First-principles data

crystal, method, interlayer distance at the interface [Å]
silver (111) in contact with zinc metatitanate (0001), r2SCAN+rVV10, 2.15
Rh(001) on WO3(010) (monoclinic tungsten trioxide structure), r2SCAN+rVV10, 1.55
tantalum (110) in contact with tetragonal zirconia-structured hafnium oxide (001), r2SCAN+rVV10, 1.46
RuAl(110) on KCl(001) (rock salt structure), r2SCAN+rVV10, 2.92